Computed values

Crystal	Symmetry	System	Functional	Remark	Result
amorphous mixed oxide of indium, gallium and zinc in the atomic proportions 2:1:3	-	H atom (neighbours Zn at 1.70 Å (which has 4 O), In at 2.02 Å (5 O); nearest O at 2.28 and 2.49 Å) with the most spin in its sphere at interstitial H (charge 0; as H on metal; nearest metals Zn at 1.7 Å, In at 2.0 Å, Zn at 2.8 Å, Zn at 2.9 Å and Zn at 3.0 Å)	r²SCAN	a learned potential made the glass; the structure isn't a minimum in HSE06; this form is never the stable one in HSE06	isotropic ¹H hyperfine coupling 688 MHz; principal ¹H hyperfine value (smallest in size) 686 MHz; principal ¹H hyperfine value (middle in size) 687 MHz; principal ¹H hyperfine value (largest in size) 692 MHz
MoCl5 on unpassivated RuAl(110)	-	adsorbed as the whole molecule, 1.00 per square nanometre	vdW-DF2	the same calculation in r2SCAN+rVV10 missed its lab check; at best metastable, as a reacted form is lower in r2SCAN+rVV10	adsorption energy (negative if bound) -3.23 eV
amorphous mixed oxide of indium, gallium and zinc in the atomic proportions 5:1:6	-	In atom (bonded to 5 O and 1 H; to 5 O without the defect; 2.13 Å from the defect) at an O vacancy holding two H (charge 0; as two H on metals; the missing O was bonded to 1 In, 1 Ga and 1 Zn; nearest metals Zn at 1.9 Å, Ga at 1.9 Å, In at 2.3 Å, Zn at 3.4 Å and Zn at 3.5 Å)	LAK on r²SCAN geometries	such values missed their lab check, which had only other elements; a learned potential made the glass	quadrupole coupling C_Q of ¹¹⁵In -170 MHz
aqueous conversion of [TiBr(OH)3(H2O)2] (distorted octahedral, singlet) to [TiBr(OH)3] (tetrahedral, singlet)	-	any H2O consumed or released counted as liquid water	PBE0-D3(BJ)/SMD//B3LYP-D4 with no outer waters	not checked against measurements	standard Gibbs energy change at 25 °C -1.5 kJ/mol
Ru	P63/mmc	free-standing 0.7 nm thick (10-10) film, 6 atomic layers, both faces Ru-terminated and cut 0.78 Å above the next layer, 300 K, current along [1-210]	PBEsol on rescaled r²SCAN geometries	not checked against measurements; functionals differ widely on its moments	ballistic conductance per width (Fermi level shifted by -0.2 eV) 14.8 G₀/nm; ballistic conductance per width (Fermi level shifted by -0.1 eV) 16.1 G₀/nm; ballistic conductance per width (Fermi level shifted by +0.1 eV) 15.1 G₀/nm; ballistic conductance per width (Fermi level shifted by +0.2 eV) 14.3 G₀/nm
amorphous InGaZnO4 surface with an OH density of 6.9 nm⁻²	-	reaction HfCl4 → HfCl3* + Cl* at a full inhibitor layer of (dimethylamino)trimethylsilane (bound by SiMe3(NMe2) + H* → SiC3H9* + C2H7N; 3.4 per nm²), less one molecule per cell,, lateral cell area 1.16 nm², under 10 Pa of gas	transition-state theory on r²SCAN+rVV10	not checked against measurements; from a constrained structure, not a true saddle; one patch of a glass that a learned potential made; the slab has a lower form; the top may be a constrained point on the way into the layer; with estimated vibrations	Arrhenius activation energy of the reaction from the adsorbed state (250 °C) 0.09 eV; log10 of the prefactor of the reaction from the adsorbed state in s⁻¹ (250 °C) 12.1; log10 of the rate constant of the reaction from the adsorbed state in s⁻¹ (250 °C) 11.3; log10 of the reverse rate constant in s⁻¹ (250 °C) -1.6; log10 of the forward rate per site in s⁻¹, ignoring the reverse reaction (250 °C) 2.7
NiSi	No. 62	V_Ni center	r²SCAN + dilute-defect thermodynamics with r²SCAN vibrations	this method missed its lab check on diffusion in compounds	log10 of the equilibrium concentration per lattice site at 400 °C (stoichiometric crystal) -9.1; log10 of the equilibrium concentration per lattice site at 400 °C (0.2 at.% excess Ni) -14.5; log10 of the equilibrium concentration per lattice site at 400 °C (0.2 at.% excess Si) -2.9
Al-site Ti at the coincidence interface of NiAl(110) on O-terminated α-quartz SiO2(0001)	-	area per solute 1.74 nm², supercell with 15:8 surface cells, rotation angle 30°, in-plane strains in SiO2 of 2.9% and 0.8%	r²SCAN	not checked against measurements; an idealized interface, with no sites tried inside the SiO2; the partner has distorted	segregation energy from a substitutional site in bulk NiAl (negative if bound) (most stable site) -1.06 eV